DFT results

Calculations on orthorhombic Zr2Ni2Si3(010) surface in Cmcm with r2SCAN (remark: on (010), O next to Zr, H to Si and Zr) yield a barrier to splitting adsorbed H2O in r2SCAN of 0.65 eV, an energy of H2O's fragments side by side in r2SCAN of -1.17 eV and a transition-state energy for splitting H2O in r2SCAN of -0.299 eV.
With r2SCAN, we obtain for the (111) surface of TaMoB in Cmcm (remark: on (111), O next to Ta, H to B and Ta) a barrier to splitting adsorbed H2O in r2SCAN of 0.53 eV, a transition-state energy for splitting H2O in r2SCAN of -0.47 eV and an energy of H2O's fragments side by side in r2SCAN of -1.72 eV.
Calculations on the (111) surface of CeSn3 in Pm-3m with r2SCAN (remark: on (111), O next to Ce, H to Ce and Sn) yield a barrier to splitting adsorbed H2O in r2SCAN of 0.88 eV, a barrier to splitting gaseous H2O in r2SCAN of 0.02 eV, an energy of H2O's fragments side by side in r2SCAN of -0.69 eV and a transition-state energy for splitting H2O in r2SCAN of 0.022 eV.
With r2SCAN, we obtain for CsCl-type GdZn(110) surface (remark: on (110), nearest to Gd and Zn) a barrier to splitting adsorbed H2O in r2SCAN of 0.26 eV, an energy of H2O's fragments side by side in r2SCAN of -2.37 eV and a transition-state energy for splitting H2O in r2SCAN of -0.528 eV.
With r2SCAN, we obtain for tetragonal UFeIr2(111) surface in P4/mmm (remark: on (111), O next to U, H to Ir and U) a barrier to splitting adsorbed H2O in r2SCAN of 0.35 eV, an energy of H2O's fragments side by side in r2SCAN of -1.57 eV and a transition-state energy for splitting H2O in r2SCAN of -0.474 eV.
With r2SCAN, we obtain for the (001) surface of In4GeS3 in I4/mmm (remark: on the InS side of (001), next to In) a barrier to splitting adsorbed H2O in r2SCAN of 1.35 eV, a barrier to splitting gaseous H2O in r2SCAN of 0.81 eV, an energy of H2O's fragments side by side in r2SCAN of -0.47 eV and a transition-state energy for splitting H2O in r2SCAN of 0.805 eV.
Calculations on skutterudite NiSb3(100) surface with r2SCAN (remark: on the first side of (100), next to Sb) yield a barrier to splitting adsorbed H2O in r2SCAN of 0.85 eV, a barrier to splitting gaseous H2O in r2SCAN of 0.54 eV, an energy of H2O's fragments side by side in r2SCAN of 0.06 eV and a transition-state energy for splitting H2O in r2SCAN of 0.535 eV.
Calculations on the (110) surface of Hf3Cu4 in I4/mmm with r2SCAN (remark: on (110), O next to Hf, H to Cu and Hf) yield a barrier to splitting adsorbed H2O in r2SCAN of 0.13 eV and a transition-state energy for splitting H2O in r2SCAN of -1.023 eV.
With r2SCAN, we obtain for cubic Hf3Zn3C(111) surface in Fd-3m (remark: on the Hf side of (111), next to Hf) a barrier to splitting adsorbed H2O in r2SCAN of 0.20 eV, an energy of H2O's fragments side by side in r2SCAN of -3.23 eV and a transition-state energy for splitting H2O in r2SCAN of -0.894 eV.
With r2SCAN, we obtain for cubic Ta2NbIr(110) surface in Fm-3m (remark: on (110), O next to Nb and Ta, H to Ir and Ta) a barrier to splitting adsorbed H2O in r2SCAN of 0.21 eV, an energy of H2O's fragments side by side in r2SCAN of -2.51 eV and a transition-state energy for splitting H2O in r2SCAN of -0.617 eV.
With r2SCAN, we obtain for the (001) surface of ThNi2In in Pmma (remark: on (001), O next to Th, H to In and Th) a barrier to splitting adsorbed H2O in r2SCAN of 0.63 eV and a transition-state energy for splitting H2O in r2SCAN of -0.053 eV.
Calculations on the (110) surface of Hf5Se4 in I4/m with r2SCAN (remark: on (110), next to Hf) yield a barrier to splitting adsorbed H2O in r2SCAN of 0.53 eV, an energy of H2O's fragments side by side in r2SCAN of -2.07 eV and a transition-state energy for splitting H2O in r2SCAN of -0.176 eV.
Calculations on zinc-blende SnGe(100) surface with r2SCAN (remark: on the Ge side of (100), nearest to Ge) yield a barrier to splitting adsorbed H2O in r2SCAN of 0.70 eV, a barrier to splitting gaseous H2O in r2SCAN of 0.19 eV, an energy of H2O's fragments side by side in r2SCAN of -1.11 eV and a transition-state energy for splitting H2O in r2SCAN of 0.191 eV.
Calculations on monoclinic Hf5Zr3N2(001) surface in C2/m with r2SCAN (remark: on the Hf3Zr side of (001), next to Hf) yield a barrier to splitting adsorbed H2O in r2SCAN of 0.07 eV.
With r2SCAN, we obtain for the (100) surface of Mn5B3 in I4/mcm (remark: on the MnB side of (100), O next to Mn, H to B) a barrier to splitting adsorbed H2O in r2SCAN of 0.38 eV and a transition-state energy for splitting H2O in r2SCAN of -0.437 eV.
Calculations on NaCl-type MnN(100) surface with r2SCAN (remark: on (100), O next to Mn, H to Mn and N) yield a barrier to splitting adsorbed H2O in r2SCAN of 0.53 eV, a barrier to splitting gaseous H2O in r2SCAN of 0.16 eV and a transition-state energy for splitting H2O in r2SCAN of 0.159 eV.
Calculations on orthorhombic Ac2Ir3Sn5(010) surface in Ibam with r2SCAN (remark: on (010), O next to Ac, H to Ac and Ir) yield a barrier to splitting adsorbed H2O in r2SCAN of 0.46 eV and a transition-state energy for splitting H2O in r2SCAN of -0.306 eV.
With r2SCAN, we obtain for orthorhombic La2Co3(010) surface in Cmce (remark: on (010), O next to La, H to Co and La) a barrier to splitting adsorbed H2O in r2SCAN of 0.10 eV, an energy of H2O's fragments side by side in r2SCAN of -2.62 eV and a transition-state energy for splitting H2O in r2SCAN of -0.625 eV.
Calculations on trigonal TiW2(01-11) surface in P-3m1 with r2SCAN (remark: on (01−11), O next to Ti and W, H to W) yield a barrier to splitting adsorbed H2O in r2SCAN of 0.37 eV and a transition-state energy for splitting H2O in r2SCAN of -0.475 eV.
With r2SCAN, we obtain for monoclinic Hf3TiN(11-1) surface in C2/m (remark: on (11−1), nearest to Hf) a barrier to splitting adsorbed H2O in r2SCAN of 0.03 eV and a transition-state energy for splitting H2O in r2SCAN of -1.071 eV.
With r2SCAN, we obtain for orthorhombic LuNiRu(011) surface in Imma (remark: on (011), O next to Lu, H to Lu and Ni) a barrier to splitting adsorbed H2O in r2SCAN of 0.20 eV and a transition-state energy for splitting H2O in r2SCAN of -0.93 eV.
Calculations on triclinic FeRhSb4(001) surface in P-1 with r2SCAN (remark: on (001), O next to Fe, H to Sb) yield a barrier to splitting adsorbed H2O in r2SCAN of 1.13 eV, a barrier to splitting gaseous H2O in r2SCAN of 0.67 eV, an energy of H2O's fragments side by side in r2SCAN of 0.20 eV and a transition-state energy for splitting H2O in r2SCAN of 0.667 eV.
With r2SCAN, we obtain for tetragonal YCoGa5(112) surface in P4/mmm (remark: on (112), O next to Y, H to Ga and Y) a barrier to splitting adsorbed H2O in r2SCAN of 0.85 eV, a transition-state energy for splitting H2O in r2SCAN of -0.005 eV and an energy of H2O's fragments side by side in r2SCAN of -0.88 eV.
With r2SCAN, we obtain for tetragonal Mn4Co5Ga(001) surface in P4/mmm (remark: on (001), next to Co) a barrier to splitting adsorbed H2O in r2SCAN of 0.91 eV, a barrier to splitting gaseous H2O in r2SCAN of 0.62 eV, an energy of H2O's fragments side by side in r2SCAN of -0.62 eV and a transition-state energy for splitting H2O in r2SCAN of 0.624 eV.
Calculations on NiAs-type CuSn(11-22) surface with r2SCAN (remark: on (11−22), nearest to Cu and Sn) yield a barrier to splitting adsorbed H2O in r2SCAN of 1.22 eV, a barrier to splitting gaseous H2O in r2SCAN of 0.87 eV, an energy of H2O's fragments side by side in r2SCAN of 0.27 eV and a transition-state energy for splitting H2O in r2SCAN of 0.871 eV.
Calculations on rhombohedral TaNbC2(10-14) surface in R-3m with r2SCAN (remark: on (10−14), O next to Ta, H to C and Ta) yield a barrier to splitting adsorbed H2O in r2SCAN of 0.58 eV and a transition-state energy for splitting H2O in r2SCAN of -0.028 eV.
Calculations on tetragonal Hf2TiSi2(211) surface in P4/mbm with r2SCAN (remark: on (211), O next to Hf and Ti, H to Hf and Si) yield a barrier to splitting adsorbed H2O in r2SCAN of 0.08 eV and a transition-state energy for splitting H2O in r2SCAN of -1.207 eV.
Calculations on Cu3Au-type Ni3Sn(111) surface with r2SCAN (remark: on (111), next to Ni) yield a barrier to splitting adsorbed H2O in r2SCAN of 0.73 eV, a barrier to splitting gaseous H2O in r2SCAN of 0.45 eV, an energy of H2O's fragments side by side in r2SCAN of -0.50 eV and a transition-state energy for splitting H2O in r2SCAN of 0.446 eV.
With r2SCAN, we obtain for rhombohedral Fe2Ir3(0001) surface in R-3m (remark: on (0001), next to Ir) a barrier to splitting adsorbed H2O in r2SCAN of 0.99 eV, a barrier to splitting gaseous H2O in r2SCAN of 0.73 eV, an energy of H2O's fragments side by side in r2SCAN of 0.31 eV and a transition-state energy for splitting H2O in r2SCAN of 0.726 eV.
With r2SCAN, we obtain for orthorhombic HfPd5(010) surface in Cmmm (remark: on (010), next to Pd) a barrier to splitting adsorbed H2O in r2SCAN of 0.92 eV, a barrier to splitting gaseous H2O in r2SCAN of 0.59 eV, an energy of H2O's fragments side by side in r2SCAN of 0.17 eV and a transition-state energy for splitting H2O in r2SCAN of 0.588 eV.
Calculations on cubic Ir3Ge7(211) surface in Im-3m with r2SCAN (remark: on (211), next to Ge) yield a barrier to splitting adsorbed H2O in r2SCAN of 0.49 eV, a barrier to splitting gaseous H2O in r2SCAN of 0.05 eV, an energy of H2O's fragments side by side in r2SCAN of -0.29 eV and a transition-state energy for splitting H2O in r2SCAN of 0.053 eV.
With r2SCAN, we obtain for the (10-10) surface of Hf5Al3C in P63/mcm (remark: on (10−10), next to Hf) a barrier to splitting adsorbed H2O in r2SCAN of 0.30 eV and a transition-state energy for splitting H2O in r2SCAN of -0.657 eV.